| Crystal | Case | Functional | Remark | Result |
|---|---|---|---|---|
| a-In-Zn-O (cation ratio In:Zn = 1:3) | O atom (bonded to 1 In and 3 Zn; 3.44 Å from the defect) at interstitial H (charge -1; as a hydroxyl; nearest metals Zn at 2.2 Å, Zn at 2.3 Å, Zn at 2.4 Å, Zn at 2.6 Å and In at 2.8 Å) | LAK on r2SCAN geometries | such values missed their lab check; a learned potential made the glass; it may ionize in a larger cell; metals trap two of the electrons, and in HSE06 such forms are almost never as stable as charge +1 | electric quadrupole coupling constant C_Q of the O-17 nucleus 2.34 MHz |
| hydroxylated m-HfO2(-111) surface (OH coverage: 2.3 nm⁻² terminal, 2.3 nm⁻² bridging) | band of the bend of OH bonded to two Hf (the 4th highest in wavenumber of 4 such; one mode per cell) at the reacting site after the step O-H* + Hf(OMe)4 → O-Hf(OMe)3* + MeOH, 1.3 nm² supercell | rev-vdW-DF2 | not checked against measurements; the product may have lower forms | out-of-plane IR intensity per cell 40 km/mol |
| Si dangling bond (backed by three O) near the interface of nitrided SiO2 on Si0.75Ge0.25(110) strained to Si | 6.1 Å into the amorphous SiO2 from interface 1, total charge 0, reaction: Si• + H2 → Si-H + H | RPBE + transition-state theory with a kT/h prefactor | one path at one site in one model; the same calculation in HSE06 missed its lab check | common logarithm of the forward rate coefficient in s⁻¹, with zero-point correction, at 125 °C 7.4; common logarithm of the forward rate coefficient in s⁻¹, with zero-point correction, at 400 °C 9.9 |
| HCOOH adsorbed on amorphous SiO2 with 4.1 Si-CH3 per nm² | coverage 0.69 per nm², reacted: C2H5O2 (with CH3 from the surface, on Si) | ωB97M-V//r2SCAN+rVV10 | not checked against measurements; one small patch, and a learned potential made the glass; other products may be lower | reactive adsorption energy from the gas (negative if exothermic) -1.26 eV |
| the reaction CH2NC* → CH2* + CN* on Si-terminated IrSi(011) (axes b < a < c) | - | rev-vdW-DF2 | not checked against measurements | Δ_rE for separately adsorbed species 0.23 eV |
| rutile TiO2 with 3.5 substitutions per nm² (2 Cl for one O) on its originally clean (110) facet | surface unit cell of 1.15 nm² | r2SCAN+rVV10 | sensitive to the slab's thickness | vacuum-level shift ΔE_vac from the unmodified surface, with the slab-interior potential as reference 1.08 eV |
| gaseous InF3(NCMe)⁺ | doublet, cation of: (acetonitrile)trifluoroindium | ωB97X-D3(BJ) | - | q_Hirshfeld(In) 1.03 e; minimum Hirshfeld charge on a single F atom -0.28 e; highest net charge on an individual fluorine atom from Hirshfeld population analysis -0.09 e; Hirshfeld charge on the acetonitrile ligand 0.43 e; Hirshfeld spin population on the In atom -0.01; minimum Hirshfeld atomic spin population ρ_s(F) 0.00 |
| polar Pca2₁ ZrO2 containing La on 6.25% of cation sites together with compensating O-site vacancies on 1.56% of O sites | (001) thin film under -1% epitaxial strain, equal biaxial, one Zr30La2O63 SQS supercell, single-domain, Cartesian 1 along the longest lattice vector of the polar cell, 3 along +P with fluorite as the zero of polarization | GGA-PBEsol | not checked against measurements | elastic stiffness coefficient c44 (Voigt notation) 78 GPa; elastic stiffness coefficient c55 (Voigt notation) 77 GPa; elastic stiffness coefficient c66 (Voigt notation) 110 GPa |
| amorphous Al2O3 surface with an OH density of 7.2 nm⁻² | reaction O-H* + MoO2Cl2 → O-MoO2Cl* + HCl at a full inhibitor layer of HCOOH (bound by HCOOH + OH* → CHO2* + H2O; 4.5 per nm²), less one molecule per cell,, surface cell area 1.11 nm², p = 10 Pa | transition-state theory on HSE06-D3(BJ)//r2SCAN+rVV10 | not checked against measurements; one patch of a glass that a learned potential made; the slab has a lower form; with estimated vibrations | Arrhenius activation energy for desorption of the gaseous product at 400 °C 0.38 eV; base-10 logarithm of the product desorption rate constant in s⁻¹ at 400 °C 12.3 |
| surface step WO(OH)Cl2* + H* ⟶ WOCl2* + H2O* on tetragonal WSi2(112) terminated by Si | - | r2SCAN+rVV10//rev-vdW-DF2 | the same calculation in rev-vdW-DF2 missed its lab check; the surface itself rearranges; the saddle is only one stage's, and another may be higher; DFT didn't follow the whole path | activation energy relative to the separately adsorbed reactants 2.46 eV |
| gaseous WOBr3 | name: tribromooxotungsten | ωB97X-D3(BJ) | - | q_Hirshfeld(W) 0.54 e; q_Hirshfeld(O) -0.27 e; minimum Hirshfeld charge on a single Br atom -0.10 e; highest net charge on an individual bromine atom from Hirshfeld population analysis -0.07 e; Hirshfeld spin population on the W atom 0.75; Hirshfeld spin population on the O atom -0.01 |
| chlorine adatom defect on an unsupported β-phase antimonene monolayer | - | r2SCAN+rVV10 + spin-orbit coupling | such values missed their lab check | transition level ε(1+/0) measured from the VBM -0.21 eV; donor ionization energy (1+/0) 1.44 eV; vacuum-referenced (+1/0) charge transition level -5.01 eV; acceptor ionization energy (0/1-) 0.37 eV; transition level ε(0/1-) measured down from the CBM 0.86 eV; vacuum-referenced (0/-1) charge transition level -4.43 eV |
| SiO2 on (111) silicon | O atom (bonded to 2 Si at 1.60 to 1.66 Å with an angle of 150°; 3.7 Å from the defect's centre; 0.9 Å into the amorphous SiO2 from the interface) at a Si dangling bond (backed by three Si, a centre of the Pb family) (charge -1; 0.3 Å into the Si from the interface) in a stack | PBEsol ΔSCF on HSE06 geometries | atoms' shifts narrowly missed their lab check; one small model of the interface | change in the same atom's O 1s binding energy on introducing the defect -0.37 eV; initial-state part of the defect-induced O 1s BE shift (same atom, with vs. without the defect) -0.37 eV; O 1s ΔBE, final-state part (with defect minus without, same atom) 0.00 eV |
| reaction Mo(PhEt)2* + O* → Mo(PhEt)* + cyclo[C(CH2CH3)(O)CHCHCHCHCH]* on Mo(321) | PhEt: ethylbenzene | RPBE//rev-vdW-DF2 | this method puts whole depositions too far uphill | Δ_rE for separately adsorbed species 1.40 eV |
| the gas-phase dissociative electron attachment e⁻ + Ge(O)Me2 → Ge(O)Me⁻ + CH3 | - | B2GP-PLYP-D3(BJ)//ωB97X-D3(BJ) | not checked against measurements | 0 K thermochemical limit for the reaction 0.78 eV |
| otherwise adsorbate-free Si(001)-(2×1) | reaction Si2H5* → SiH2* + SiH3* (decomposition of an adsorbed fragment; the group's SiH3 moves to a surface Si atom that is three or more bonds from its site, and its Si atom bonds to a surface Si atom that is bonded to its site) at neighbouring atoms of two dimers in one row (Si-Si2H5 and Si-H), surface cell area 2.36 nm² | RPBE//r2SCAN+rVV10 | r2SCAN+rVV10 missed its lab check on barriers; a bare dimer is flat rather than buckled in some state; a spin crossing wasn't calculated; an unconfirmed saddle | reaction barrier 1.11 eV; ΔE‡_rev 1.69 eV |